Relaxed structures from a DFT study of interstitial O at the Si core of the basal 90° Shockley partial in SiC (P63mc)

They can include metastable forms and reference structures, such as a clean host or a free molecule. Learned potentials proposed many of the starting structures, and made any amorphous part.

The defect in the dipole's cell (C448OSi448), relaxed in r2SCAN:
897
Lattice="19.5527 -20.1928 -1.5565 17.7566 20.1928 1.5522 0 0 12.3107" pbc="T T T"
Si 8.976 -2.387 -0.185
C 8.891 -5.507 -0.063
C 17.6 -17.963 -0.006
Si 19.386 -17.339 -0.004
C 19.464 -15.446 -0.008
Si 15.944 -14.795 -0.011
Si 21.251 -14.82 -0.01
C 15.972 -12.905 -0.012
C 21.287 -12.918 -0.013
Si 14.205 -12.279 -0.012
Si 19.516 -12.285 -0.011
Si 24.856 -12.305 -0.02
C 14.204 -10.405 -0.013
C 19.522 -10.393 -0.011
C 24.867 -10.393 -0.015
Si 12.428 -9.795 -0.015
Si 17.743 -9.764 -0.011
Si 23.085 -9.751 -0.013
Si 28.434 -9.755 -0.017
C 12.411 -7.921 -0.02
C 17.72 -7.872 -0.011
C 23.076 -7.84 -0.011
C 28.445 -7.826 -0.01
Si 8.884 -7.356 -0.036
Si 14.17 -7.285 -0.013
Si 19.489 -7.239 -0.01
Si 24.858 -7.192 -0.01
Si 30.239 -7.202 -0.017
C 14.128 -5.408 -0.01
C 19.433 -5.349 -0.009
C 24.827 -5.28 -0.006
C 30.27 -5.287 -0.019
Si 10.645 -4.889 -0.02
Si 5.413 -4.814 -0.021
Si 15.872 -4.749 -0.008
Si 21.197 -4.703 -0.011
Si 32.095 -4.693 -0.01
Si 26.618 -4.613 0.029
C 10.653 -3.058 -0.01
C 5.496 -2.927 -0.018
C 15.769 -2.858 -0.001
C 21.076 -2.807 -0.013
C 32.191 -2.793 -0.013
Si 13.985 -2.255 0.002
Si 3.798 -2.238 0.011
Si 19.256 -2.195 -0.007
Si 24.622 -2.101 0.011
Si 30.411 -2.107 -0.023
C 13.778 -0.367 0.026
C 19.036 -0.31 -0.003
C 36.033 -0.302 0
C 30.809 -0.226 -0.004
C 26.553 -2.683 0.092
C 4.064 -0.345 0.072
Si 5.939 0.244 0.123
Si 11.987 0.229 0.07
Si 27.115 0.514 0.308
Si 9.405 0.204 1.201
C 8.075 -3.03 1.363
Si 25.051 0.535 1.4
C 8.967 2.096 1.413
C 20.245 -17.978 1.537
C 22.126 -15.463 1.53
C 16.811 -15.432 1.528
Si 18.589 -14.807 1.528
Si 23.925 -14.847 1.522
C 13.325 -12.887 1.528
C 18.626 -12.911 1.527
C 23.957 -12.935 1.521
Si 16.858 -12.282 1.527
Si 22.182 -12.292 1.525
C 11.548 -10.416 1.525
C 16.86 -10.399 1.526
C 22.192 -10.391 1.526
C 27.541 -10.403 1.522
Si 9.772 -9.812 1.522
Si 15.084 -9.779 1.526
Si 20.409 -9.759 1.528
Si 25.762 -9.749 1.524
C 9.765 -7.947 1.51
C 15.062 -7.896 1.525
C 20.391 -7.86 1.529
C 25.764 -7.826 1.528
Si 11.529 -7.329 1.525
Si 16.822 -7.257 1.528
Si 22.166 -7.222 1.528
Si 27.552 -7.182 1.533
C 6.26 -5.458 1.515
C 11.509 -5.467 1.528
C 16.769 -5.372 1.531
C 22.115 -5.328 1.529
C 27.561 -5.262 1.543
Si 8.032 -4.879 1.457
Si 13.24 -4.789 1.529
Si 18.523 -4.725 1.53
Si 23.888 -4.671 1.531
Si 29.393 -4.651 1.531
C 2.898 -2.871 1.543
C 13.165 -2.898 1.54
C 18.405 -2.832 1.532
C 23.763 -2.779 1.534
C 29.469 -2.752 1.533
Si 6.377 -2.359 1.526
Si 11.395 -2.312 1.525
Si 16.603 -2.216 1.54
Si 21.924 -2.171 1.533
Si 33.141 -2.178 1.535
C 21.651 -0.292 1.54
C 33.424 -0.287 1.538
Si 19.865 0.33 1.545
Si 35.203 0.336 1.543
Si 29.956 0.393 1.519
C 14.374 2.179 1.549
C 19.707 2.223 1.542
C 24.894 2.389 1.545
Si 5.189 2.799 1.545
Si 10.75 2.759 1.515
Si 16.144 2.823 1.545
Si 21.45 2.869 1.54
Si 31.868 2.893 1.544
C 5.253 4.701 1.536
C 10.687 4.662 1.53
C 16.061 4.714 1.541
C 21.385 4.753 1.544
C 31.925 4.777 1.543
Si 7.059 5.312 1.508
Si 12.467 5.319 1.538
Si 17.831 5.357 1.541
Si 23.137 5.406 1.549
Si 28.422 5.447 1.544
C 7.08 7.234 1.526
C 12.443 7.229 1.54
C 17.795 7.253 1.542
C 23.114 7.284 1.545
C 28.424 7.313 1.54
Si 10.655 7.858 1.537
Si 16.011 7.872 1.542
Si 21.338 7.888 1.543
Si 26.649 7.909 1.545
C 10.659 9.777 1.541
C 16.007 9.766 1.543
C 21.328 9.766 1.541
C 26.643 9.771 1.537
Si 14.23 10.404 1.543
Si 19.558 10.397 1.543
Si 24.867 10.38 1.538
C 24.867 12.248 1.534
C 14.255 12.31 1.547
C 19.574 12.287 1.544
Si 16.044 12.929 1.547
Si 21.35 12.898 1.542
C 16.104 14.823 1.55
C 21.394 14.78 1.543
Si 27.667 -2.089 1.59
C 11.153 -0.422 1.591
C 1.359 -0.316 1.555
C 16.38 -0.331 1.557
Si 3.163 0.304 1.57
Si 14.561 0.285 1.582
C 3.362 2.196 1.552
C 30.09 2.285 1.555
Si 26.653 2.976 1.585
C 26.66 4.836 1.565
Si 17.9 15.449 1.55
C 18.018 17.346 1.557
Si 16.272 17.994 1.555
C 28.163 -0.234 1.672
C 6.75 -0.523 1.758
C 8.28 -0.528 2.472
Si 8.811 -2.359 2.906
Si 8.883 -7.343 3.045
C 8.88 -5.483 3.02
Si 10.619 -4.834 3.049
Si 24.674 -2.116 3.038
C 24.385 -0.236 2.997
C 30.83 -0.248 3.025
Si 22.531 0.361 3.047
Si 7.944 2.721 2.972
C 7.956 4.645 3.026
C 17.584 -17.964 3.069
Si 19.376 -17.34 3.071
C 19.458 -15.447 3.068
Si 15.951 -14.784 3.068
Si 21.246 -14.82 3.067
C 15.978 -12.899 3.067
C 21.285 -12.918 3.064
Si 14.208 -12.281 3.068
Si 19.513 -12.286 3.066
Si 24.858 -12.307 3.058
C 14.206 -10.408 3.066
C 19.521 -10.394 3.067
C 24.869 -10.395 3.063
Si 12.431 -9.8 3.064
Si 17.741 -9.767 3.067
Si 23.086 -9.752 3.065
Si 28.434 -9.755 3.063
C 12.417 -7.931 3.059
C 17.718 -7.875 3.067
C 23.077 -7.841 3.066
C 28.444 -7.826 3.072
Si 14.172 -7.287 3.063
Si 19.487 -7.241 3.067
Si 24.86 -7.194 3.066
Si 30.238 -7.202 3.075
C 14.131 -5.409 3.064
C 19.431 -5.352 3.069
C 24.832 -5.284 3.066
C 30.268 -5.285 3.085
Si 5.414 -4.819 3.065
Si 15.871 -4.748 3.069
Si 21.195 -4.707 3.068
Si 32.095 -4.696 3.075
Si 26.623 -4.615 3.07
C 5.502 -2.941 3.073
C 10.576 -2.939 3.055
C 15.765 -2.854 3.076
C 21.069 -2.816 3.069
C 32.194 -2.801 3.081
C 26.572 -2.681 3.067
Si 3.793 -2.248 3.082
Si 13.975 -2.248 3.084
Si 19.252 -2.198 3.073
Si 30.422 -2.11 3.073
C 13.691 -0.366 3.139
C 3.982 -0.349 3.111
C 19.024 -0.315 3.075
C 36.03 -0.303 3.09
Si 5.773 0.241 3.146
Si 0.525 0.322 3.101
Si 17.23 0.312 3.086
Si 32.579 0.359 3.062
C 6.074 2.133 3.067
C 11.658 2.121 3.085
C 17.058 2.206 3.081
C 22.341 2.249 3.078
C 32.718 2.254 3.079
C 27.523 2.371 3.134
Si 2.498 2.833 3.095
Si 13.447 2.784 3.089
Si 18.811 2.846 3.078
Si 24.058 2.931 3.094
Si 34.495 2.871 3.079
Si 29.276 2.992 3.088
C 13.373 4.683 3.079
C 18.732 4.733 3.079
C 24.023 4.802 3.097
C 29.299 4.844 3.08
Si 9.759 5.283 3.064
Si 15.152 5.337 3.081
Si 20.492 5.377 3.081
Si 25.778 5.439 3.1
Si 31.07 5.431 3.081
C 9.759 7.212 3.074
C 15.12 7.241 3.081
C 20.458 7.264 3.081
C 25.767 7.306 3.087
Si 7.98 7.868 3.069
Si 13.332 7.863 3.081
Si 18.68 7.88 3.08
Si 23.991 7.902 3.083
Si 29.309 7.912 3.08
C 13.332 9.77 3.083
C 18.672 9.766 3.081
C 23.983 9.768 3.078
Si 11.554 10.423 3.081
Si 16.899 10.4 3.082
Si 22.211 10.39 3.08
C 11.572 12.346 3.085
C 16.922 12.298 3.085
C 22.219 12.269 3.08
Si 18.703 12.918 3.084
Si 23.992 12.866 3.073
Si 13.371 12.951 3.085
C 18.76 14.807 3.088
C 13.421 14.85 3.088
Si 20.545 15.427 3.085
Si 15.233 15.465 3.089
C 15.348 17.362 3.093
Si 18.923 17.979 3.097
Si 11.816 0.219 3.186
Si 27.874 0.557 3.407
Si 8.342 0.214 4.293
C 8.061 -3.009 4.496
Si 29.967 0.534 4.475
C 8.797 2.083 4.503
C 20.242 -17.977 4.607
C 22.125 -15.461 4.604
C 16.808 -15.435 4.607
Si 18.588 -14.808 4.608
Si 23.924 -14.846 4.597
C 13.322 -12.895 4.607
C 18.625 -12.912 4.606
C 23.956 -12.934 4.596
Si 16.858 -12.282 4.607
Si 22.181 -12.292 4.602
C 11.549 -10.417 4.603
C 16.86 -10.399 4.606
C 22.192 -10.391 4.604
C 27.54 -10.405 4.599
Si 9.772 -9.813 4.597
Si 15.083 -9.778 4.605
Si 20.41 -9.759 4.605
Si 25.762 -9.749 4.602
C 9.766 -7.95 4.583
C 15.061 -7.894 4.604
C 20.392 -7.858 4.606
C 25.762 -7.825 4.606
Si 11.528 -7.327 4.589
Si 16.822 -7.257 4.606
Si 22.169 -7.22 4.605
Si 27.546 -7.174 4.611
C 6.26 -5.464 4.597
C 11.507 -5.462 4.582
C 16.768 -5.373 4.608
C 22.123 -5.323 4.606
C 27.536 -5.239 4.621
Si 8.023 -4.87 4.556
Si 13.247 -4.8 4.603
Si 18.521 -4.727 4.608
Si 23.901 -4.666 4.603
Si 29.342 -4.6 4.609
C 2.901 -2.866 4.622
C 13.18 -2.92 4.612
C 18.402 -2.835 4.611
C 23.803 -2.764 4.594
C 29.342 -2.626 4.607
Si 11.414 -2.365 4.625
Si 6.381 -2.299 4.609
Si 16.603 -2.217 4.615
Si 21.94 -2.172 4.599
Si 33.138 -2.174 4.613
C 1.379 -0.317 4.645
C 16.39 -0.332 4.622
C 21.674 -0.292 4.576
C 33.372 -0.282 4.616
Si 14.585 0.287 4.639
Si 19.874 0.329 4.599
Si 35.174 0.337 4.622
Si 25.103 0.388 4.587
C 3.378 2.19 4.636
C 14.389 2.181 4.622
C 19.707 2.222 4.614
C 24.949 2.286 4.625
C 30.138 2.385 4.62
Si 10.681 2.687 4.598
Si 5.209 2.785 4.628
Si 16.151 2.826 4.619
Si 21.45 2.867 4.613
Si 31.892 2.932 4.619
C 10.654 4.622 4.61
C 5.261 4.691 4.616
C 16.065 4.716 4.618
C 21.385 4.753 4.618
C 26.659 4.828 4.643
C 31.941 4.804 4.619
Si 7.067 5.298 4.588
Si 12.45 5.298 4.615
Si 17.833 5.359 4.618
Si 23.133 5.418 4.623
Si 28.423 5.441 4.629
C 7.083 7.226 4.604
C 12.435 7.219 4.617
C 17.796 7.254 4.619
C 23.111 7.291 4.621
C 28.424 7.309 4.622
Si 10.653 7.859 4.614
Si 16.011 7.872 4.619
Si 21.336 7.891 4.62
Si 26.649 7.909 4.623
C 10.659 9.777 4.618
C 16.007 9.767 4.621
C 21.327 9.768 4.619
C 26.643 9.77 4.614
Si 14.23 10.406 4.621
Si 19.557 10.397 4.62
Si 24.868 10.382 4.616
C 14.255 12.313 4.624
C 19.573 12.287 4.622
C 24.868 12.252 4.611
Si 16.044 12.931 4.624
Si 21.349 12.897 4.62
C 16.103 14.824 4.628
C 21.393 14.778 4.622
Si 17.9 15.45 4.628
C 18.017 17.348 4.635
Si 16.269 17.994 4.635
Si 27.377 -2.062 4.664
C 6.599 -0.403 4.688
Si 3.193 0.299 4.669
Si 26.663 2.968 4.663
C 11.022 -0.535 4.835
C 26.883 -0.231 4.775
C 9.482 -0.555 5.513
Si 8.976 -2.387 5.971
C 17.595 -17.964 6.14
Si 19.383 -17.34 6.146
C 19.462 -15.447 6.145
Si 15.942 -14.795 6.146
Si 21.25 -14.821 6.144
C 15.971 -12.906 6.145
C 21.287 -12.918 6.142
Si 14.204 -12.28 6.144
Si 19.515 -12.286 6.143
Si 24.856 -12.305 6.135
C 14.204 -10.407 6.143
C 19.522 -10.394 6.143
C 24.867 -10.394 6.14
Si 12.428 -9.796 6.141
Si 17.743 -9.765 6.144
Si 23.085 -9.752 6.142
Si 28.434 -9.756 6.139
C 12.411 -7.921 6.136
C 17.719 -7.873 6.144
C 23.076 -7.841 6.145
C 28.444 -7.826 6.145
Si 8.884 -7.357 6.12
Si 14.169 -7.286 6.143
Si 19.488 -7.24 6.145
Si 24.858 -7.194 6.145
Si 30.237 -7.201 6.139
C 8.891 -5.507 6.092
C 14.128 -5.408 6.146
C 19.432 -5.351 6.146
C 24.828 -5.282 6.149
C 30.264 -5.282 6.136
Si 10.645 -4.889 6.136
Si 5.413 -4.814 6.134
Si 15.871 -4.75 6.148
Si 21.197 -4.705 6.144
Si 32.087 -4.686 6.145
C 10.653 -3.058 6.146
C 5.497 -2.927 6.137
C 21.075 -2.811 6.139
C 32.171 -2.78 6.142
Si 19.255 -2.197 6.146
Si 30.379 -2.105 6.132
C 19.034 -0.313 6.146
C 24.218 -0.259 6.092
C 36.032 -0.304 6.149
C 30.641 -0.214 6.096
Si 22.47 0.353 6.122
Si 32.504 0.371 6.13
C 11.684 2.122 6.141
C 22.333 2.248 6.147
Si 7.955 2.725 6.091
Si 24.053 2.936 6.146
C 7.96 4.648 6.125
Si 9.76 5.286 6.144
Si 7.979 7.868 6.146
Si 26.618 -4.615 6.182
C 15.768 -2.858 6.155
C 26.561 -2.682 6.237
Si 13.984 -2.255 6.158
Si 3.799 -2.238 6.167
Si 24.633 -2.114 6.162
C 13.777 -0.367 6.182
C 4.066 -0.345 6.228
Si 11.986 0.229 6.225
Si 0.516 0.323 6.168
Si 17.225 0.311 6.162
C 6.104 2.142 6.184
C 17.056 2.205 6.16
C 32.704 2.256 6.157
C 27.507 2.352 6.218
Si 2.494 2.836 6.167
Si 13.459 2.796 6.152
Si 18.812 2.843 6.155
Si 29.265 2.941 6.174
Si 34.489 2.868 6.16
C 13.378 4.69 6.155
C 18.732 4.731 6.156
C 24.02 4.804 6.153
C 29.291 4.813 6.168
Si 15.155 5.341 6.155
Si 20.492 5.375 6.157
Si 25.777 5.44 6.174
Si 31.062 5.42 6.16
C 9.76 7.214 6.152
C 15.121 7.242 6.157
C 20.459 7.264 6.158
C 25.767 7.306 6.164
Si 13.333 7.862 6.155
Si 18.679 7.88 6.158
Si 23.991 7.902 6.16
Si 29.309 7.913 6.16
C 13.334 9.768 6.158
C 18.671 9.766 6.159
C 23.983 9.768 6.156
Si 11.556 10.418 6.158
Si 16.899 10.4 6.16
Si 22.211 10.389 6.157
C 11.577 12.336 6.163
C 16.921 12.298 6.163
C 22.219 12.269 6.158
Si 18.703 12.918 6.162
Si 23.993 12.863 6.152
Si 13.372 12.951 6.165
C 18.76 14.809 6.165
C 13.424 14.85 6.169
Si 20.546 15.429 6.164
Si 15.232 15.467 6.167
C 15.345 17.365 6.172
Si 18.925 17.98 6.177
Si 5.94 0.244 6.279
Si 27.16 0.536 6.502
Si 9.405 0.204 7.357
C 8.075 -3.03 7.518
Si 8.032 -4.879 7.612
C 33.394 -0.283 7.646
Si 25.044 0.541 7.551
C 8.967 2.096 7.569
C 20.244 -17.978 7.689
C 22.126 -15.463 7.685
C 16.816 -15.429 7.683
Si 18.593 -14.805 7.683
Si 23.925 -14.847 7.677
C 13.322 -12.892 7.684
C 18.627 -12.909 7.682
C 23.957 -12.935 7.676
Si 16.86 -12.28 7.682
Si 22.182 -12.291 7.68
C 11.548 -10.417 7.681
C 16.861 -10.398 7.681
C 22.192 -10.391 7.681
C 27.541 -10.403 7.677
Si 9.772 -9.813 7.678
Si 15.084 -9.779 7.682
Si 20.409 -9.759 7.683
Si 25.762 -9.749 7.679
C 9.765 -7.947 7.666
C 15.062 -7.896 7.681
C 20.39 -7.86 7.684
C 25.763 -7.826 7.683
Si 11.529 -7.329 7.681
Si 16.823 -7.257 7.683
Si 22.166 -7.223 7.683
Si 27.551 -7.183 7.688
C 6.26 -5.458 7.671
C 11.508 -5.467 7.684
C 16.769 -5.372 7.686
C 22.115 -5.328 7.684
C 27.559 -5.263 7.698
Si 13.24 -4.789 7.684
Si 18.523 -4.726 7.685
Si 23.888 -4.672 7.685
Si 29.389 -4.649 7.692
C 2.898 -2.871 7.697
C 13.165 -2.898 7.696
C 18.405 -2.833 7.687
C 23.763 -2.779 7.683
C 29.46 -2.747 7.696
Si 6.377 -2.359 7.682
Si 11.395 -2.312 7.681
Si 16.603 -2.216 7.695
Si 21.924 -2.173 7.681
Si 33.13 -2.175 7.684
C 11.153 -0.422 7.747
C 1.359 -0.316 7.707
C 16.38 -0.331 7.711
C 21.657 -0.292 7.669
Si 3.163 0.304 7.724
Si 14.561 0.285 7.737
Si 19.868 0.33 7.686
Si 35.188 0.337 7.676
Si 29.928 0.401 7.704
C 3.362 2.196 7.707
C 14.374 2.179 7.704
C 19.708 2.223 7.692
C 30.086 2.286 7.713
C 24.896 2.392 7.7
Si 5.188 2.799 7.7
Si 10.75 2.759 7.67
Si 16.144 2.823 7.699
Si 21.451 2.869 7.688
Si 31.865 2.893 7.701
Si 26.65 2.993 7.745
C 5.253 4.7 7.691
C 10.687 4.662 7.685
C 16.061 4.714 7.696
C 21.386 4.753 7.695
C 26.658 4.844 7.724
C 31.923 4.777 7.7
Si 7.059 5.312 7.664
Si 12.467 5.318 7.694
Si 17.831 5.357 7.695
Si 23.137 5.406 7.7
Si 28.423 5.445 7.706
C 7.08 7.234 7.682
C 12.443 7.229 7.695
C 17.794 7.253 7.697
C 23.114 7.284 7.699
C 28.425 7.311 7.699
Si 10.655 7.858 7.692
Si 16.01 7.872 7.697
Si 21.338 7.888 7.697
Si 26.649 7.909 7.702
C 10.659 9.777 7.697
C 16.007 9.766 7.699
C 21.328 9.766 7.696
C 26.644 9.771 7.692
Si 14.23 10.405 7.699
Si 19.558 10.397 7.698
Si 24.867 10.38 7.694
C 24.867 12.248 7.69
C 14.254 12.311 7.702
C 19.574 12.287 7.7
Si 16.044 12.93 7.702
Si 21.35 12.898 7.697
C 16.103 14.825 7.705
C 21.394 14.78 7.699
Si 17.899 15.45 7.705
C 18.016 17.346 7.712
Si 16.269 17.994 7.709
Si 27.656 -2.098 7.753
C 6.751 -0.523 7.914
C 28.138 -0.238 7.876
C 8.28 -0.528 8.628
Si 8.811 -2.359 9.061
C 24.327 -0.231 9.129
Si 7.944 2.721 9.127
C 17.594 -17.961 9.223
Si 19.382 -17.337 9.226
C 19.461 -15.444 9.223
Si 15.962 -14.775 9.224
Si 21.249 -14.819 9.222
C 15.981 -12.894 9.223
C 21.286 -12.917 9.22
Si 14.208 -12.282 9.223
Si 19.515 -12.285 9.222
Si 24.858 -12.307 9.213
C 14.206 -10.409 9.221
C 19.522 -10.393 9.222
C 24.868 -10.394 9.218
Si 12.431 -9.8 9.219
Si 17.742 -9.766 9.222
Si 23.086 -9.752 9.22
Si 28.434 -9.754 9.219
C 12.417 -7.931 9.214
C 17.719 -7.874 9.222
C 23.076 -7.841 9.222
C 28.444 -7.825 9.228
Si 8.883 -7.344 9.2
Si 14.172 -7.286 9.218
Si 19.488 -7.24 9.223
Si 24.858 -7.195 9.222
Si 30.238 -7.2 9.231
C 8.88 -5.483 9.175
C 14.131 -5.409 9.219
C 19.431 -5.351 9.224
C 24.829 -5.285 9.222
C 30.268 -5.284 9.241
Si 5.413 -4.819 9.22
Si 10.619 -4.834 9.204
Si 15.871 -4.747 9.225
Si 21.195 -4.705 9.223
Si 32.095 -4.694 9.232
Si 26.62 -4.619 9.225
C 5.502 -2.941 9.228
C 10.576 -2.939 9.211
C 15.766 -2.854 9.232
C 21.071 -2.812 9.222
C 32.195 -2.799 9.238
C 26.557 -2.692 9.216
Si 3.793 -2.248 9.236
Si 13.976 -2.248 9.24
Si 19.254 -2.197 9.226
Si 24.661 -2.109 9.193
Si 30.423 -2.102 9.243
C 19.027 -0.313 9.223
C 36.023 -0.301 9.229
C 30.875 -0.233 9.173
Si 0.522 0.323 9.249
Si 17.232 0.312 9.238
Si 22.501 0.363 9.186
Si 32.622 0.364 9.191
C 6.073 2.133 9.223
C 11.658 2.121 9.241
C 17.058 2.206 9.235
C 22.328 2.251 9.228
C 32.736 2.261 9.23
Si 2.498 2.833 9.248
Si 13.447 2.784 9.244
Si 18.811 2.846 9.23
Si 24.044 2.936 9.248
Si 34.507 2.875 9.231
C 7.956 4.645 9.181
C 13.373 4.683 9.235
C 18.732 4.733 9.233
C 24.017 4.805 9.249
C 29.294 4.822 9.244
Si 9.759 5.283 9.22
Si 15.152 5.337 9.236
Si 20.492 5.376 9.234
Si 31.067 5.426 9.239
C 9.759 7.212 9.23
C 15.12 7.241 9.236
C 20.459 7.264 9.235
C 25.765 7.307 9.244
Si 7.98 7.868 9.224
Si 13.332 7.863 9.236
Si 18.68 7.88 9.235
Si 23.99 7.902 9.238
Si 29.307 7.911 9.238
C 13.332 9.77 9.238
C 18.672 9.766 9.236
C 23.983 9.768 9.234
Si 11.554 10.423 9.236
Si 16.899 10.4 9.237
Si 22.211 10.39 9.235
C 11.571 12.348 9.24
C 16.922 12.298 9.24
C 22.219 12.269 9.235
Si 18.703 12.918 9.239
Si 23.992 12.866 9.228
Si 13.37 12.954 9.24
C 18.76 14.808 9.242
C 13.418 14.854 9.241
Si 20.545 15.427 9.24
Si 15.23 15.467 9.244
C 15.341 17.365 9.246
C 13.692 -0.366 9.294
C 3.981 -0.349 9.266
Si 5.772 0.241 9.302
Si 11.816 0.22 9.342
C 27.505 2.353 9.292
Si 29.279 2.96 9.253
Si 25.773 5.441 9.258
Si 18.922 17.98 9.251
Si 27.611 0.52 9.52
Si 8.342 0.214 10.449
O 28.781 0.191 10.595
C 9.766 -7.95 10.739
Si 11.528 -7.327 10.744
C 11.507 -5.462 10.737
Si 8.023 -4.87 10.711
C 8.061 -3.009 10.651
C 21.661 -0.287 10.731
Si 30.3 0.555 10.734
C 8.797 2.083 10.658
Si 7.067 5.298 10.743
C 20.244 -17.976 10.765
C 22.126 -15.461 10.76
C 16.816 -15.43 10.763
Si 18.594 -14.805 10.764
Si 23.925 -14.845 10.752
C 13.321 -12.895 10.762
C 18.627 -12.91 10.761
C 23.957 -12.934 10.752
Si 16.86 -12.279 10.763
Si 22.182 -12.291 10.758
C 11.549 -10.417 10.757
C 16.861 -10.397 10.762
C 22.192 -10.391 10.759
C 27.54 -10.405 10.754
Si 9.772 -9.813 10.753
Si 15.084 -9.777 10.76
Si 20.41 -9.758 10.761
Si 25.762 -9.748 10.757
C 15.061 -7.893 10.759
C 20.392 -7.857 10.761
C 25.762 -7.824 10.761
Si 16.822 -7.257 10.761
Si 22.169 -7.218 10.761
Si 27.547 -7.17 10.767
C 6.26 -5.464 10.752
C 16.769 -5.372 10.763
C 22.123 -5.321 10.762
C 27.537 -5.235 10.778
Si 13.247 -4.8 10.758
Si 18.522 -4.725 10.764
Si 23.9 -4.662 10.76
Si 29.347 -4.593 10.769
C 2.9 -2.866 10.777
C 13.18 -2.92 10.767
C 18.404 -2.832 10.766
C 23.798 -2.757 10.751
C 29.344 -2.627 10.772
Si 11.414 -2.365 10.781
Si 6.381 -2.299 10.764
Si 16.605 -2.216 10.771
Si 21.936 -2.166 10.755
Si 33.149 -2.176 10.767
Si 27.331 -2.049 10.818
C 6.598 -0.402 10.843
C 1.373 -0.316 10.798
C 16.394 -0.331 10.777
C 33.4 -0.279 10.765
Si 3.191 0.299 10.823
Si 14.587 0.287 10.794
Si 19.866 0.33 10.754
Si 35.192 0.339 10.773
Si 24.959 0.389 10.755
C 3.376 2.191 10.791
C 14.39 2.181 10.777
C 19.701 2.223 10.769
C 24.913 2.291 10.782
C 30.195 2.391 10.783
Si 10.681 2.687 10.754
Si 5.208 2.785 10.783
Si 16.152 2.826 10.774
Si 21.442 2.869 10.769
Si 26.64 2.957 10.823
Si 31.934 2.957 10.777
C 10.654 4.622 10.765
C 5.26 4.691 10.771
C 16.066 4.716 10.773
C 21.382 4.754 10.773
C 26.65 4.821 10.798
C 31.955 4.818 10.777
Si 12.45 5.298 10.771
Si 17.834 5.359 10.773
Si 23.13 5.418 10.779
Si 28.417 5.432 10.786
C 7.082 7.226 10.759
C 12.435 7.219 10.772
C 17.796 7.253 10.774
C 23.11 7.291 10.777
C 28.422 7.303 10.777
Si 10.653 7.859 10.769
Si 16.012 7.872 10.774
Si 21.335 7.891 10.775
Si 26.648 7.908 10.78
C 10.658 9.777 10.773
C 16.007 9.767 10.776
C 21.326 9.767 10.774
C 26.643 9.769 10.77
Si 14.231 10.406 10.775
Si 19.557 10.397 10.776
Si 24.868 10.381 10.771
C 14.255 12.313 10.778
C 19.573 12.287 10.777
C 24.868 12.252 10.767
Si 16.044 12.931 10.779
Si 21.349 12.897 10.775
C 16.103 14.825 10.781
C 21.393 14.778 10.777
Si 17.899 15.451 10.782
C 18.016 17.349 10.788
Si 16.268 17.995 10.786
C 26.624 -0.282 10.904
C 11.022 -0.535 10.991
C 9.482 -0.555 11.669
Si 7.955 2.725 12.246
C 24.151 -0.255 12.286
Si 0.517 0.324 12.326
Si 17.226 0.312 12.32
Si 22.431 0.357 12.298
Si 32.601 0.365 12.328
C 6.104 2.142 12.339
C 11.685 2.122 12.296
C 17.055 2.205 12.317
C 22.317 2.252 12.307
C 32.733 2.259 12.319
Si 2.495 2.837 12.324
Si 13.46 2.796 12.308
Si 18.811 2.843 12.313
Si 24.039 2.939 12.309
Si 29.267 2.925 12.326
Si 34.507 2.874 12.32
C 7.96 4.648 12.281
C 13.378 4.69 12.31
C 18.732 4.731 12.313
C 24.015 4.806 12.312
C 29.29 4.804 12.32
Si 9.76 5.286 12.299
Si 15.156 5.341 12.311
Si 20.492 5.375 12.314
Si 25.774 5.435 12.332
Si 31.062 5.419 12.316
C 9.76 7.215 12.307
C 15.122 7.242 12.312
C 20.459 7.264 12.314
C 25.765 7.304 12.32
Si 7.979 7.868 12.301
Si 13.333 7.862 12.31
Si 18.68 7.88 12.314
Si 23.99 7.901 12.316
Si 29.308 7.912 12.313
C 13.334 9.768 12.313
C 18.671 9.766 12.315
C 23.983 9.767 12.311
Si 11.556 10.418 12.313
Si 16.899 10.4 12.315
Si 22.211 10.389 12.313
C 11.578 12.335 12.318
C 16.921 12.298 12.317
C 22.219 12.269 12.313
Si 13.373 12.949 12.319
Si 18.703 12.919 12.317
Si 23.993 12.863 12.307
C 13.427 14.847 12.322
C 18.759 14.809 12.32
Si 20.545 15.43 12.319
Si 15.235 15.465 12.322
C 15.353 17.363 12.326
Si 18.924 17.98 12.331
C 27.501 2.334 12.359
